Calculated properties

r2SCAN+rVV10 gives the rhombohedral Al3O3N (11-23) surface in R-3m, #166 (remark: may be polar) an E_surf of 2.71 J/m^2. DFT-r2SCAN predicts that the cubic MgHfCo4 (311) surface in F-43m, #216 has an E_surf of 2.21 J/m^2. DFT-r2SCAN gives the (001) surface of Hf3TiN in C2/m an E_surf of 1.90 J/m^2. DFT-r2SCAN predicts that the tetragonal Ba2CuScO4 (101) surface in P4/mmm, #123 has an E_surf of 0.89 J/m^2. DFT-r2SCAN gives the hexagonal Sr3PbI8 (10-10) surface in P63mc, #186 an E_surf of 0.17 J/m^2. DFT-r2SCAN gives the orthorhombic LiSrAs (001) surface in Pnma, #62 an E_surf of 0.74 J/m^2. DFT-r2SCAN predicts that the tetragonal Fe13Co3 (210) surface in P4/mmm, #123 has an E_surf of 2.70 J/m^2. DFT-r2SCAN predicts that the trigonal Sr2PdIn6 (10-10) surface in P-3m1, #164 has an E_surf of 0.57 J/m^2. DFT-r2SCAN predicts that the (310) surface of Y3BCl3 in I4132 has an E_surf of 0.70 J/m^2. DFT-r2SCAN gives the hexagonal ErRhSn (10-10) surface in P-62m, #189 an E_surf of 1.45 J/m^2. DFT-r2SCAN predicts that the monoclinic Y5Mo2O12 (11-2) surface in C2/m, #12 has an E_surf of 1.00 J/m^2. DFT-r2SCAN predicts that the orthorhombic Ca2Pt4Zn3 (132) surface in Cmce, #64 has an E_surf of 1.32 J/m^2. r2SCAN+rVV10 gives the monoclinic Sc2Ti3Si4 (100) surface in P21/c, #14 an E_surf of 1.95 J/m^2. DFT-r2SCAN predicts that the orthorhombic Sc3Se (031) surface in Pnma, #62 has an E_surf of 1.11 J/m^2. r2SCAN+rVV10 predicts that the rhombohedral Pt2Se3 (0001) surface in R-3m, #166 has an E_surf of 0.22 J/m^2. DFT-r2SCAN gives the orthorhombic La5Pb4 (101) surface in Pnma, #62 (remark: perhaps lowered by a distortion) an E_surf of 0.81 J/m^2. DFT-r2SCAN predicts that the (01-12) surface of NiCuAl in P3m1 (no spin) has an E_surf of 1.75 J/m^2. DFT-r2SCAN gives the tetragonal Au7CdAl2 (114) surface in I4/mmm, #139 an E_surf of 0.89 J/m^2. r2SCAN+U gives the (0001) surface of Mg3Ni3MnO8 in R-3m an E_surf of 2.16 J/m^2. DFT-r2SCAN gives the (110) surface of Nb3Sb in Pm-3n an E_surf of 2.07 J/m^2. DFT-r2SCAN predicts that the orthorhombic Hf3Zr2Ge3 (001) surface in Cmcm, #63 has an E_surf of 1.89 J/m^2. DFT-r2SCAN predicts that the orthorhombic CaNi6Zn6 (010) surface in Immm, #71 (no spin) has an E_surf of 1.41 J/m^2. DFT-r2SCAN gives the monoclinic MoMn8Ni9Al18 (010) surface in C2/m, #12 an E_surf of 1.79 J/m^2. DFT-r2SCAN gives the (001) surface of Pb16MgZn3Ti4Nb8O48 in Cm an E_surf of 0.80 J/m^2. DFT-r2SCAN predicts that the tetragonal BaTi4O6 (100) surface in P4/mmm, #123 has an E_surf of 1.10 J/m^2. DFT-r2SCAN gives the CuAl2-type FeGe2 (112) surface an E_surf of 1.17 J/m^2. DFT-r2SCAN gives the orthorhombic Sr23BeHf4O32 (110) surface in Cmmm, #65 (remark: perhaps lowered by a distortion) an E_surf of 0.60 J/m^2. DFT-r2SCAN predicts that the monoclinic Zn16Ti7SiO32 (22-1) surface in C2/m, #12 has an E_surf of 0.99 J/m^2. r2SCAN+rVV10 predicts that the (100) surface of Sn16(AsF3)(BF4)7F25 in Cm has an E_surf of 0.18 J/m^2. DFT-r2SCAN predicts that the monoclinic MgHg12Cd11O24 (010) surface in C2/m, #12 has an E_surf of 0.61 J/m^2. DFT-r2SCAN predicts that the monoclinic SrPd3Bi2 (20-1) surface in C2/m, #12 has an E_surf of 0.65 J/m^2. DFT-r2SCAN gives the (311) surface of NiCd in Fd-3m an E_surf of 1.28 J/m^2.